Calculated properties

Formula & Symmetry & Case & Theory & ΔH$_f$ [eV/atom] \\
\hline
Sc2CrB6 & P6/mmm & no spin & r2SCAN meta-GGA & -0.71 \\